* alpha-silver vanadium trioxide(001) slab, 5.3 Å slab: r²SCAN electron affinity χ 5.0 eV
* K2CdSnS4 [I-42m]: PBEsol cell volume per atom 25 Å3/atom
* TiAl2 [Cmmm], Ag substituting for Ti, 12.5% Ag: HSE06 N(E) within ~0.4 eV of EF 0.322 states/eV per atom
* CaF2-type cobalt disilicide, platinum atom occupying a silicon lattice site (Pt_Si), 1-in-16 replacement: PBEsol ΔE_sub 1.1 eV
* Co2Pd3Mn4 [C2/m]: PBEsol+DMFT largest screened d-shell local moment in the paramagnetic phase 3.610 μB, largest equal-time local magnetic moment of any d shell 3.754 μB
* ScTi3 [Cmcm]: TM (remark: doubtful: it includes the strain energy of another functional's geometry) formation energy 0.1 eV atom⁻¹
* Zr8NO2 [P-3m1], (10-10) surface, 5.8 Å film: HSE03 N(E) within ~0.2 eV of EF 0.899 states/eV per atom
* Sb3O4Cl [P2/c], neutral missing chlorine atom (v_Cl), vs. pure elements, 32 atoms/cell: LDA (remark: doubtful: it includes the strain energy of another functional's geometry) formation energy 3.6 eV
* Co3Ni2O8(100) slab [C2/m], 4.4 Å slab: MACE-MPA-0 (machine-learned potential) surface energy σ 0.9 J/m^2
* Mg4CuIn(010) slab [C2/c], 12.4 Å slab: WC N(E) within ~0.2 eV of EF 0.416 states/eV per atom
* Ti2MoCo [P4/mmm], Mn substituting for Co, 1 in 8: MACE-MPA-0 (machine-learned potential) ΔE_sub 0.4 eV
* In4AlP4Sb(100) slab [Imm2], 8.4 Å slab: LDA electron affinity χ 4.2 eV
* PdAuNiSn2 [P3m1], (11-20) surface, 8.7 Å film: HISS (remark: doubtful: it includes the strain energy of another functional's geometry) surface energy σ 1.0 J/m^2
* SrMg2Cu2Sn2(11-20) slab [R-3m], 11.2 Å slab: HSE06 work function 3.9 eV
* Ge3AsP2 [C2/m], indium atom occupying a germanium lattice site (In_Ge) (next to 1 Ge and 3 P), 1-in-18 replacement: r2SCAN+D3(BJ) (remark: doubtful) net magnetic moment of the simulation cell (spin only) 0.500 μB, maximum spin magnetic moment on a single atom 0.041 μB
* Sc2HfIn3(110) slab [P4/mmm], 4.5 Å slab: HSE12s (remark: doubtful: it includes the strain energy of another functional's geometry) surface energy σ 1.2 J/m^2
* Sr2TeBr2 [P-3m1]: HSE12 calculated band gap 4.0 eV
* HfNi2Cu [I4/mmm]: r²SCAN cell volume per atom 13 Å3/atom
* Li2AgBiCl6 [R3], neutral missing chlorine atom (v_Cl) (site 1 of 2), periodic cell with 30 atoms: vdW-DF-cx net magnetic moment of the simulation cell (spin only) 1 μB, maximum spin magnetic moment on a single atom 0.722 μB
* Cu5Zn6(010) slab [Immm], 9.4 Å slab: r²SCAN surface energy σ 1.5 J/m^2
* LaPtGa3(100) slab [I4mm], 4.3 Å slab: HISS N(E) within ~0.2 eV of EF 0.669 states/eV per atom
* Cs3CdCl5 [I4/mcm], neutral Cl vacancy (6-fold site), 36-atom cell: r2SCAN+D4 net magnetic moment of the simulation cell (spin only) 1 μB, maximum spin magnetic moment on a single atom 0.233 μB
* TiTa2NbMo4 [R-3m]: HSE12 calculated band gap 0.0 eV
* Cd4Hg2Se5Te [P3m1]: PBEsol calculated energy gap between occupied and unoccupied states 0.000 eV
* HfZrInAl [P4mm], germanium atom occupying an aluminum lattice site (Ge_Al), 1-in-8 replacement: PBEsol ΔE_sub -0.4 eV
* LiNb2O4 [Pnnm], neutral missing niobium atom (v_Nb), vs. pure elements, 28 atoms/cell: SevenNet-0 (machine-learned potential) formation energy 3.8 eV
* Ca3Au8Si3 [P-1]: HISS N(E) within ~0.4 eV of EF 0.290 states/eV per atom
* ordered Hg0.75Zn0.25Te [I-42m]: r²SCAN cell volume per atom 34 Å3/atom
* RhBi4 [P4/nbm], (110) surface, 19.9 Å film: r²SCAN work function 4.0 eV
* tritin tetraoxide [P21/c], 2D slab, 1L: r2SCAN+rVV10 harmonic average of the effective mass of holes over crystal directions 1.531 mₑ
* α-Sr2VO4 [I4/mmm], Ce substituting for Sr, 1 in 10: PBEsol a-axis lattice constant 3.781 Å, unit cell dimension c 12.54 Å, ⟨d⟩ from the doped site to its 9 NNs 2.520 Å, ΔV_atom/V_atom 0.008 %
* Fe2NiAs(100) slab [I-4], 9.1 Å slab: optB88-vdW magnetic moment per atom 1.2 μB/atom